* Nb2O5 (Pbam): PBE (remark: doubtful) closest interatomic contact involving niobium 1.782 Å
* niobium pentachloride (NbCl5) (P2_1/c): PBE+D3(BJ) closest interatomic contact involving niobium 2.254 Å
* fergusonite YNbO4 (C2/c): PBE closest interatomic contact involving niobium 1.862 Å
* Nb2S5 (C2/m): PBE closest interatomic contact involving niobium 2.268 Å